First-principles data

- LuNiGe (Pnma): DFT (r2SCAN) abs. cross section per particle volume (small sphere in water, 400–700 nm) 16 μm²/μm³, abs. cross section per particle volume (small sphere in water, 700–1350 nm) 7.1 μm²/μm³
- Ca2AuGe (P4/mmm): DFT (r2SCAN) abs. cross section per particle volume (small sphere in water, 400–700 nm) 33 μm²/μm³, abs. cross section per particle volume (small sphere in water, 700–1350 nm) 3.4 μm²/μm³
- Ca2NiIrZn (Imm2): DFT (r2SCAN) abs. cross section per particle volume (small sphere in water, 400–700 nm) 17 μm²/μm³, abs. cross section per particle volume (small sphere in water, 700–1350 nm) 6.3 μm²/μm³
- La3Ni3Al (Cmcm): DFT (r2SCAN) abs. cross section per particle volume (small sphere in water, 400–700 nm) 16 μm²/μm³, abs. cross section per particle volume (small sphere in water, 700–1350 nm) 4.7 μm²/μm³
- Ni5Pt (Cmmm): DFT (r2SCAN) abs. cross section per particle volume (small sphere in water, 400–700 nm) 13 μm²/μm³, abs. cross section per particle volume (small sphere in water, 700–1350 nm) 3.3 μm²/μm³
- cubic Laves phase NbBe2: DFT (r2SCAN) abs. cross section per particle volume (small sphere in water, 400–700 nm) 14 μm²/μm³, abs. cross section per particle volume (small sphere in water, 700–1350 nm) 3.9 μm²/μm³
- Ba2PdCu2 (C2/m): DFT (r2SCAN) abs. cross section per particle volume (small sphere in water, 400–700 nm) 22 μm²/μm³, abs. cross section per particle volume (small sphere in water, 700–1350 nm) 8.2 μm²/μm³
- La2YCu2Ga2 (R-3m): DFT (r2SCAN) abs. cross section per particle volume (small sphere in water, 400–700 nm) 19 μm²/μm³, abs. cross section per particle volume (small sphere in water, 700–1350 nm) 3.8 μm²/μm³
- Hf2SbSe6 (C2/m): r²SCAN+rVV10 abs. cross section per particle volume (small sphere in water, 400–700 nm) 9.1 μm²/μm³, abs. cross section per particle volume (small sphere in water, 700–1350 nm) 2.7 μm²/μm³
- Ta4GeC2As (P-6m2): DFT (r2SCAN) abs. cross section per particle volume (small sphere in water, 400–700 nm) 13 μm²/μm³, abs. cross section per particle volume (small sphere in water, 700–1350 nm) 4.0 μm²/μm³
- Li4Ir2GaSi (P-4m2): DFT (r2SCAN) abs. cross section per particle volume (small sphere in water, 400–700 nm) 21 μm²/μm³, abs. cross section per particle volume (small sphere in water, 700–1350 nm) 3.8 μm²/μm³
- Mg3Ni2Ga (Fd-3m): DFT (r2SCAN) abs. cross section per particle volume (small sphere in water, 400–700 nm) 14 μm²/μm³, abs. cross section per particle volume (small sphere in water, 700–1350 nm) 4.5 μm²/μm³